First-principles data

[r2SCAN] TaNi3/ZnTe(110) contact: interface energy = 1.30 J/m²
[r2SCAN+rVV10] film of I4/mmm In(101) on P31c Ge3N4(10-10): shortest distance across = 2.08 Å, interface dipole = -0.94 eV